- RuSi (Pm3̄m), S at a vacancy trap on the Ru sublattice, S coordinated by 6 Si and 2 Ru: RPBE on rescaled r²SCAN geometries (remark: not checked against measurements; the small cell strains the interstitial, raising its energy) Eb of interstitial S to the vacancy (no ZPE, Eb > 0 for attraction) 3.46 eV, trapping energy of interstitial sulfur at the vacancy (positive if trapping is favourable, including r2SCAN zero-point energy) 3.49 eV